DFT results

a-GaZnO (Ga:Zn = 1:2), O atom (neighbours Ga at 1.84 Å (which has 4 O), Zn at 1.91 Å (3 O), Zn at 1.92 Å (4 O); 3.41 Å from the defect) at an O vacancy (charge +2; the missing O was bonded to 1 Ga and 3 Zn; nearest metals Zn at 2.3 Å, Zn at 2.8 Å, Zn at 3.3 Å, Zn at 3.3 Å and Zn at 3.6 Å) by r2SCAN with a full core hole (remark: such values missed their lab check; a learned potential made the glass; includes a lasting rearrangement of the glass) => oxygen K-edge absorption threshold shift ΔE relative to the same atom in the absence of the defect 0.40 eV, centre-of-gravity shift of the O K-edge absorption spectrum with respect to the same atom in the defect-free cell 0.18 eV
amorphous In-Ga oxide (In:Ga = 1:2), O atom (neighbours Ga at 1.85 Å (which has 4 O), Ga at 1.87 Å (4 O), Ga at 1.91 Å (4 O); 2.35 Å from the defect) at an O vacancy (charge +2; the missing O was bonded to 4 Ga; nearest metals Ga at 2.1 Å, Ga at 2.1 Å, Ga at 2.1 Å, Ga at 2.2 Å and Ga at 3.3 Å) by r2SCAN with half a core hole (remark: such values missed their lab check; a learned potential made the glass) => oxygen K-edge absorption threshold shift ΔE relative to the same atom in the absence of the defect -0.01 eV, centre-of-gravity shift of the O K-edge absorption spectrum with respect to the same atom in the defect-free cell 0.06 eV
a-InZnO (In:Zn = 1:2), O atom (neighbours Zn at 1.99 Å (which has 4 O), Zn at 2.01 Å (4 O), Zn at 2.01 Å (4 O), In at 2.08 Å (4 O); 2.63 Å from the defect) at an O vacancy (charge 0; the missing O was bonded to 2 In and 1 Zn; nearest metals In at 1.6 Å, Zn at 1.6 Å, In at 2.1 Å, Zn at 2.9 Å and Zn at 3.2 Å) by r2SCAN with a full core hole (remark: such values missed their lab check; a learned potential made the glass) => oxygen K-edge absorption threshold shift ΔE relative to the same atom in the absence of the defect -0.79 eV, centre-of-gravity shift of the O K-edge absorption spectrum with respect to the same atom in the defect-free cell -0.18 eV
a-InZnO (In:Zn = 1:5), O atom (of a hydroxyl; neighbours Zn at 1.94 Å (which has 4 O), Zn at 2.03 Å (4 O), Zn at 2.26 Å (4 O); H at 0.983 Å; 0.98 Å from the defect) at interstitial H (charge +1; as a hydroxyl; nearest metals Zn at 2.2 Å, Zn at 2.4 Å, Zn at 2.4 Å, Zn at 2.7 Å and In at 2.7 Å) by LAK with a full core hole on r2SCAN geometries (remark: such values missed their lab check; a learned potential made the glass; includes a lasting rearrangement of the glass) => oxygen K-edge absorption threshold shift ΔE relative to the same atom in the absence of the defect 1.58 eV, centre-of-gravity shift of the O K-edge absorption spectrum with respect to the same atom in the defect-free cell 0.90 eV
amorphous Ga-Zn oxide (Ga:Zn = 5:1), O atom (neighbours Ga at 1.85 Å (which has 4 O), Ga at 1.92 Å (4 O), Ga at 1.97 Å (4 O); 1.42 Å from the defect) at an O vacancy (charge +2; the missing O was bonded to 3 Ga; nearest metals Ga at 2.0 Å, Ga at 2.2 Å, Ga at 2.2 Å, Ga at 3.1 Å and Ga at 3.6 Å) by LAK with a full core hole on r2SCAN geometries (remark: such values missed their lab check; a learned potential made the glass) => oxygen K-edge absorption threshold shift ΔE relative to the same atom in the absence of the defect -0.15 eV, centre-of-gravity shift of the O K-edge absorption spectrum with respect to the same atom in the defect-free cell -0.80 eV
a-GaZnO (Ga:Zn = 1:1), O atom (of a hydroxyl; neighbours Ga at 1.98 Å (which has 5 O), Zn at 1.98 Å (4 O), Zn at 2.00 Å (4 O); H at 1.019 Å; 1.02 Å from the defect) at interstitial H (charge +1; as a hydroxyl; nearest metals Zn at 2.3 Å, Ga at 2.3 Å, Zn at 2.4 Å, Ga at 2.6 Å and Ga at 2.6 Å) by r2SCAN with half a core hole (remark: such values missed their lab check; a learned potential made the glass) => oxygen K-edge absorption threshold shift ΔE relative to the same atom in the absence of the defect 1.86 eV, centre-of-gravity shift of the O K-edge absorption spectrum with respect to the same atom in the defect-free cell 1.49 eV
a-InGaZnO4 (cooling rate 270 K/ps), O atom (neighbours Ga at 1.80 Å (which has 4 O), Ga at 1.91 Å (5 O), In at 2.18 Å (5 O); 1.93 Å from the defect) at an O vacancy (charge +2; the missing O was bonded to 1 In, 2 Ga and 1 Zn; nearest metals Ga at 2.1 Å, In at 2.2 Å, Ga at 2.3 Å, Zn at 2.4 Å and Ga at 3.6 Å) by r2SCAN with a full core hole (remark: such values missed their lab check; a learned potential made the glass) => oxygen K-edge absorption threshold shift ΔE relative to the same atom in the absence of the defect 0.10 eV, centre-of-gravity shift of the O K-edge absorption spectrum with respect to the same atom in the defect-free cell -0.90 eV
a-InGaO (In:Ga = 3:1), O atom (of a hydroxyl; neighbours In at 2.19 Å (which has 5 O), In at 2.21 Å (6 O); H at 0.972 Å; 0.97 Å from the defect) at interstitial H (charge +1; as a hydroxyl; nearest metals In at 2.4 Å, In at 2.6 Å, Ga at 2.8 Å, In at 2.8 Å and In at 3.0 Å) by LAK with a full core hole on r2SCAN geometries (remark: such values missed their lab check; a learned potential made the glass; includes a lasting rearrangement of the glass) => oxygen K-edge absorption threshold shift ΔE relative to the same atom in the absence of the defect 2.19 eV, centre-of-gravity shift of the O K-edge absorption spectrum with respect to the same atom in the defect-free cell 0.76 eV
a-InGaZnO (In:Ga:Zn = 2:3:1), O atom (of a hydroxyl; neighbours Ga at 1.97 Å (which has 5 O), Ga at 1.97 Å (5 O); H at 0.974 Å; 0.97 Å from the defect) at interstitial H (charge +1; as a hydroxyl; nearest metals Ga at 2.4 Å, Ga at 2.5 Å, Ga at 2.9 Å, Ga at 2.9 Å and In at 3.4 Å) by r2SCAN with half a core hole (remark: such values missed their lab check; a learned potential made the glass) => oxygen K-edge absorption threshold shift ΔE relative to the same atom in the absence of the defect 1.81 eV, centre-of-gravity shift of the O K-edge absorption spectrum with respect to the same atom in the defect-free cell 1.19 eV
amorphous In-Ga-Zn oxide (In:Ga:Zn = 2:1:3), O atom (neighbours Zn at 1.93 Å (which has 4 O), Zn at 1.96 Å (4 O), Zn at 2.00 Å (4 O), In at 2.29 Å (5 O); 2.48 Å from the defect) at an O vacancy (charge +2; the missing O was bonded to 1 In, 1 Ga and 2 Zn; nearest metals Zn at 2.1 Å, Zn at 2.1 Å, In at 2.4 Å, Ga at 2.6 Å and In at 3.0 Å) by r2SCAN with a full core hole (remark: such values missed their lab check; a learned potential made the glass) => oxygen K-edge absorption threshold shift ΔE relative to the same atom in the absence of the defect -0.03 eV, centre-of-gravity shift of the O K-edge absorption spectrum with respect to the same atom in the defect-free cell 0.08 eV
a-InZnO (In:Zn = 1:3), O atom (of a hydroxyl; neighbours Zn at 1.99 Å (which has 4 O), Zn at 1.99 Å (4 O), Zn at 1.99 Å (4 O); H at 1.033 Å; 1.03 Å from the defect) at interstitial H (charge +1; as a hydroxyl; nearest metals Zn at 2.4 Å, Zn at 2.4 Å, Zn at 2.5 Å, Zn at 2.5 Å and In at 3.0 Å) by r2SCAN with half a core hole (remark: such values missed their lab check; a learned potential made the glass; includes a lasting rearrangement of the glass) => oxygen K-edge absorption threshold shift ΔE relative to the same atom in the absence of the defect 1.40 eV, centre-of-gravity shift of the O K-edge absorption spectrum with respect to the same atom in the defect-free cell 1.62 eV
a-InGaZnO (In:Ga:Zn = 2:1:1), O atom (neighbours Ga at 1.90 Å (which has 4 O), In at 2.11 Å (5 O), In at 2.21 Å (6 O), Zn at 2.25 Å (5 O); 3.72 Å from the defect) at an O vacancy (charge 0; the missing O was bonded to 2 In, 1 Ga and 1 Zn; nearest metals Ga at 2.2 Å, Zn at 2.2 Å, In at 2.3 Å, In at 2.6 Å and In at 3.0 Å) by r2SCAN with a full core hole (remark: such values missed their lab check; a learned potential made the glass; includes a lasting rearrangement of the glass) => oxygen K-edge absorption threshold shift ΔE relative to the same atom in the absence of the defect 0.38 eV, centre-of-gravity shift of the O K-edge absorption spectrum with respect to the same atom in the defect-free cell -0.11 eV
a-InGaO (In:Ga = 1:5), O atom (of a hydroxyl; neighbours Ga at 1.87 Å (which has 4 O), Ga at 2.06 Å (5 O); H at 0.972 Å; 0.97 Å from the defect) at interstitial H (charge +1; as a hydroxyl; nearest metals Ga at 2.4 Å, Ga at 2.5 Å, Ga at 2.6 Å, Ga at 2.8 Å and Ga at 3.1 Å) by r2SCAN with a full core hole (remark: such values missed their lab check; a learned potential made the glass; includes a lasting rearrangement of the glass) => oxygen K-edge absorption threshold shift ΔE relative to the same atom in the absence of the defect 1.79 eV, centre-of-gravity shift of the O K-edge absorption spectrum with respect to the same atom in the defect-free cell 0.88 eV
a-InZnO (In:Zn = 5:1), O atom (neighbours Zn at 2.00 Å (which has 4 O), In at 2.06 Å (4 O), In at 2.18 Å (6 O), In at 2.33 Å (6 O); 3.22 Å from the defect) at an O vacancy (charge 0; the missing O was bonded to 3 In and 1 Zn; nearest metals In at 1.8 Å, Zn at 2.4 Å, In at 2.6 Å, In at 2.7 Å and In at 3.0 Å) by r2SCAN with half a core hole (remark: such values missed their lab check; a learned potential made the glass; it may ionize in a larger cell) => oxygen K-edge absorption threshold shift ΔE relative to the same atom in the absence of the defect -0.28 eV, centre-of-gravity shift of the O K-edge absorption spectrum with respect to the same atom in the defect-free cell 0.28 eV
a-GaZnO (Ga:Zn = 1:5), O atom (neighbours Zn at 1.83 Å (which has 3 O), Zn at 1.89 Å (5 O), Zn at 1.94 Å (4 O); 3.22 Å from the defect) at an O vacancy (charge +2; the missing O was bonded to 4 Zn; nearest metals Zn at 2.3 Å, Zn at 2.7 Å, Zn at 2.8 Å, Zn at 3.4 Å and Zn at 3.7 Å) by r2SCAN with a full core hole (remark: such values missed their lab check; a learned potential made the glass) => oxygen K-edge absorption threshold shift ΔE relative to the same atom in the absence of the defect -0.90 eV, centre-of-gravity shift of the O K-edge absorption spectrum with respect to the same atom in the defect-free cell -0.18 eV
a-InGaZnO (In:Ga:Zn = 1:3:6), O atom (of a hydroxyl; neighbours Zn at 1.97 Å (which has 4 O), Zn at 2.07 Å (4 O), In at 2.34 Å (6 O); H at 0.993 Å; 0.99 Å from the defect) at interstitial H (charge +1; as a hydroxyl; nearest metals Zn at 2.3 Å, Zn at 2.4 Å, Zn at 2.5 Å, Zn at 2.6 Å and In at 2.8 Å) by r2SCAN with a full core hole (remark: such values missed their lab check; a learned potential made the glass; includes a lasting rearrangement of the glass) => oxygen K-edge absorption threshold shift ΔE relative to the same atom in the absence of the defect 1.66 eV, centre-of-gravity shift of the O K-edge absorption spectrum with respect to the same atom in the defect-free cell 1.38 eV